Q: What does HSE06 hybrid DFT give for rhombohedral GdOF?
A: The largest on-site spin moment is 6.937 μ_B.